Calculations on silver incorporated on the nickel sublattice (Ag_{Ni}) in Ni₂Si₂Yb [I4/mmm] (1 of 10 replaced) with HSE12 yield a DOS near EF (about ±0.4 eV) of 0.436 states/eV per atom.